Computed values

We ran harmonic transition-state theory on optB88-vdW//rev-vdW-DF2 on the reaction AlClF* → AlCl* + F* on Al/Ni-terminated NiAl(110) (remark: the same calculation in rev-vdW-DF2 missed its lab check on barriers) and found that its log10(k$_{f}$/s⁻¹) at 200 °C is 5.0, its log10(k$_{f}$/s⁻¹) at 300 °C is 6.4, its log10(k$_{f}$/s⁻¹) at 400 °C is 7.4 and its log10 of the reverse reaction rate per site in s⁻¹ at unit coverages and 300 °C is 12.4. When the surface reaction CH$_{3}$Cl_ads → CH$_{3}$_ads + Cl_ads on single-crystal Rh(111) is calculated with harmonic transition-state theory on optB88-vdW//rev-vdW-DF2 (remark: the same calculation in rev-vdW-DF2 missed its lab check on barriers), the log10(k$_{f}$/s⁻¹) at 200 °C is 5.1, the log10(k$_{f}$/s⁻¹) at 300 °C is 6.5, the log10(k$_{f}$/s⁻¹) at 400 °C is 7.5, the log10 of the reverse reaction rate per site in s⁻¹ at unit coverages and 300 °C is -2.8 and the log10 of the reaction probability per incident gas molecule at 300 °C is -3.4.